Calculated properties

Task: estimate the HISS result for the (110) surface of Ag2CdSiSe2Te2 in Fmm2 (15.1 Å film).
Answer: EA 3.93 eV

Q: What does DFT-HSE06 give for the triclinic AuSc<sub>3</sub>O<sub>6</sub> (100) surface in P-1 (9.6-Å-thick slab)?
A: The EA is 2.89 eV.

Task: estimate the optPBE-vdW result for the (100) surface of AgSbS2 in Pnma (9.3 Å film).
Answer: EA 4.81 eV

Q: What does DFT (LDA) give for the tetragonal Al<sub>3</sub>PAs<sub>2</sub> (100) surface in I-4m2 (6.0-Å-thick slab)?
A: The EA is 5.35 eV.